First-principles data

crystal, space group, method, coefficient of linear thermal expansion parallel to c at room temperature (machine learning force field) [ppm/°C]
Sm2ThAlC, P4/mmm, "PET-OMat, quasi-harmonic to first order, on a structure that the potential relaxed and DFT didn't", -4.6
TbOs₂SiC, "Cmcm, orthorhombic", "PET-OMat, quasi-harmonic to first order, on a structure that the potential relaxed and DFT didn't", 10.3
GdNi₄B₄, "P4₂/n, tetragonal", "a learned potential, quasi-harmonic to first order, on a structure that the potential relaxed and DFT didn't", 10.5
Fe₃Ni₂B₄, "Immm, orthorhombic", "a learned potential, quasi-harmonic to first order, on a structure that the potential relaxed and DFT didn't", 12.3
YTiGe, P4/nmm, "a learned potential, quasi-harmonic to first order, on a structure that the potential relaxed and DFT didn't", 7.2
La₄Pb₃, "I-43d, cubic", "a learned potential, quasi-harmonic to first order, on a structure that the potential relaxed and DFT didn't", 11.0
Cr₈Al₃B₆, "Cmmm, orthorhombic", "a learned potential, quasi-harmonic to first order, on a structure that the potential relaxed and DFT didn't", 7.9
Zr₁₁OsSb₄, "I422, tetragonal", "a learned potential, quasi-harmonic to first order, on a structure that the potential relaxed and DFT didn't", 10.4
Zr₃Nb₂Ga₃B, "P6₃/mcm, hexagonal", "a learned potential, quasi-harmonic to first order, on a structure that the potential relaxed and DFT didn't", 5.0